| Formula | Method | Remark | Result |
|---|---|---|---|
| free-standing monolayer 2H-MoSe2 | rev-vdW-DF2 | such values missed their lab check | valence band maximum relative to the vacuum level -5.53 eV |
| hydroxylated wurtzite ZnO(10-10), with 3.0 terminal OH, 3.0 bridging OH and 3.0 H2O per nm² | HSE06//r2SCAN+rVV10 | a thin slab's edges, which may be those of its other face | valence band maximum relative to the vacuum level -6.81 eV; conduction band minimum relative to the vacuum level -3.67 eV |
| Si(111), with one H on each top Si atom | HSE06//r2SCAN+rVV10 | a thin slab's edges, which may be those of its other face | valence band maximum relative to the vacuum level -5.15 eV; conduction band minimum relative to the vacuum level -3.45 eV |
| bare monoclinic HfO2(-111) | r2SCAN+rVV10 | a thin slab's edges, which may be those of its other face | valence band maximum relative to the vacuum level -6.84 eV; conduction band minimum relative to the vacuum level -2.36 eV |
| fluorinated bixbyite Y2O3(111), with 9.3 F per nm² | HSE06//r2SCAN+rVV10 | one of several forms of this termination; this level lies at the slab's back; a thin slab's edges, which may be those of its other face | valence band maximum relative to the vacuum level -6.28 eV; conduction band minimum relative to the vacuum level -1.83 eV |
| free-standing monolayer 2H-MoS2 | r2SCAN+rVV10 | such values missed their lab check | valence band maximum relative to the vacuum level -6.16 eV |
| α-quartz SiO2(0001) with 9.7 geminal silanols per nm² | r2SCAN+rVV10 | a thin slab's edges, which may be those of its other face | valence band maximum relative to the vacuum level -8.37 eV; conduction band minimum relative to the vacuum level -1.91 eV |
| GaAs(100)-(2×2), ending in As-S pairs | HSE06//r2SCAN+rVV10 | a thin slab's edges, which may be those of its other face | valence band maximum relative to the vacuum level -5.72 eV; conduction band minimum relative to the vacuum level -4.05 eV |
| free-standing monolayer 1T-SnS2 | r2SCAN+rVV10 | such values missed their lab check | valence band maximum relative to the vacuum level -7.11 eV |
| free-standing monolayer 1T-PtSe2 | dielectric-dependent range-separated hybrid r2SCAN | such values missed their lab check | valence band maximum relative to the vacuum level -6.44 eV |
| bare α-Al2O3(0001) | r2SCAN+rVV10 | a thin slab's edges, which may be those of its other face | valence band maximum relative to the vacuum level -6.63 eV; conduction band minimum relative to the vacuum level -1.29 eV |
| monolayer WSe2 | HSE06+D3(BJ)//r2SCAN+rVV10 | a thin slab's edges, which may be those of its other face | valence band maximum relative to the vacuum level -5.48 eV; conduction band minimum relative to the vacuum level -3.44 eV |
| AlN(10-10), with one OH on each top Al and one H on each top N | HSE06//r2SCAN+rVV10 | the surface is metastable, as it has a lower form; a thin slab's edges, which may be those of its other face | valence band maximum relative to the vacuum level -7.52 eV; conduction band minimum relative to the vacuum level -1.66 eV |
| free-standing monolayer WSSe (Janus 2H) | rev-vdW-DF2 | such values missed their lab check | valence band maximum relative to the vacuum level -5.64 eV |
| free-standing monolayer WS2 (2H) under 2% biaxial tension | dielectric-dependent range-separated hybrid r2SCAN | such values missed their lab check | valence band maximum relative to the vacuum level -6.32 eV |
| monolayer MoTe2 | HSE06+D3(BJ)//r2SCAN+rVV10 | a thin slab's edges, which may be those of its other face | valence band maximum relative to the vacuum level -5.21 eV; conduction band minimum relative to the vacuum level -3.70 eV |
| free-standing monolayer GaS | dielectric-dependent range-separated hybrid r2SCAN | such values missed their lab check | valence band maximum relative to the vacuum level -7.34 eV |
| 4H-SiC(0001), with one OH on each top Si atom | r2SCAN+rVV10 | an idealized termination; a thin slab's edges, which may be those of its other face | valence band maximum relative to the vacuum level -5.78 eV; conduction band minimum relative to the vacuum level -3.00 eV |
| fluorinated bixbyite In2O3(111), with 3.4 bridging F per nm² | r2SCAN+rVV10 | a thin slab's edges, which may be those of its other face | valence band maximum relative to the vacuum level -7.25 eV; conduction band minimum relative to the vacuum level -5.48 eV |
| bare GaSb(110) | r2SCAN+rVV10 | a thin slab's edges, which may be those of its other face | valence band maximum relative to the vacuum level -4.71 eV; conduction band minimum relative to the vacuum level -4.04 eV |
| GaN(10-10), with one F on each top Ga and one H on each top N | r2SCAN+rVV10 | a thin slab's edges, which may be those of its other face | valence band maximum relative to the vacuum level -8.06 eV; conduction band minimum relative to the vacuum level -5.12 eV |